| crystal | symmetry | functional | remark | enthalpy of formation [eV/atom] |
|---|---|---|---|---|
| PdCuSi₂Ge₂ | R3m, no. 160 | optB86b-vdW | doubtful: it includes the strain energy of another functional's geometry | 0.00 |